Calculated properties

An In atom (bonded to 6 O at 2.09 to 2.31 Å) in a-InGaZnO₄ obtained at a quenching rate of 3 K ps⁻¹ (defect-free, quenched sample 4) was studied in HSE06 on r2SCAN geometries (remark: such values missed their lab check, which had only other elements; a learned potential made the glass), where its quadrupole coupling constant C_Q of ¹¹⁵In equals 132 MHz.